{"formula": "Fe₅Hf₄Nb", "sg": "P4/mmm", "case": "AFM stacking of FM (110) layers", "xc": "DFT (r2SCAN)", "density of states within about 0.4 eV of the Fermi level [states/eV per atom]": 0.523, "largest spin moment on one atom [μB]": 1.138}
{"formula": "S₂Se₂Sn₃Te₂", "sg": "P3m1", "case": "P3m1 ordered phase, 33% dissimilar pairs", "xc": "r2SCAN-L", "density of states within about 0.4 eV of the Fermi level [states/eV per atom]": 0.248}
{"formula": "CrV₁₀", "sg": "C2/m", "xc": "DFT (r2SCAN)", "density of states within about 0.4 eV of the Fermi level [states/eV per atom]": 1.478, "shear modulus (Hill average) [GPa]": 28.13, "Young's modulus (Hill average) [GPa]": 80.61, "Poisson's ratio (Hill average)": 0.433, "longitudinal speed of sound in a polycrystal [km/s]": 6.040, "transverse speed of sound in a polycrystal [km/s]": 2.082}
{"formula": "Cd₄S₃Se₄Sn₃", "sg": "R3m", "case": "using the Sn₃Ge₄S₃Se₄ cell parameters", "xc": "DFT (PBEsol)", "density of states within about 0.4 eV of the Fermi level [states/eV per atom]": 0.108}
{"formula": "Hf2TaPtS8", "sg": "P3m1", "xc": "rVV10", "density of states within about 0.4 eV of the Fermi level [states/eV per atom]": 0.233, "shear modulus (Hill average) [GPa]": 27.74, "Young's modulus (Hill average) [GPa]": 68.83, "elastic constant C11 [GPa]": 147.5, "elastic constant C12 [GPa]": 35.62, "elastic constant C13 [GPa]": 15.36}
{"formula": "BaNbO₆PbTi", "sg": "I4/mmm", "case": "pressure: 1.5 GPa", "xc": "hybrid DFT (HSE06)", "density of states within about 0.4 eV of the Fermi level [states/eV per atom]": 0.184}
{"formula": "KO₈S₂V", "sg": "C2/m", "xc": "DFT-LDA", "density of states within about 0.4 eV of the Fermi level [states/eV per atom]": 0.288, "spin polarisation near the Fermi level [%]": 100, "largest spin moment on one atom [μB]": 1.825}
{"formula": "Cu₇Pt₅", "sg": "Cm", "case": "-3% (001) biaxial strain", "xc": "vdW-DF-C09", "density of states within about 0.4 eV of the Fermi level [states/eV per atom]": 0.598}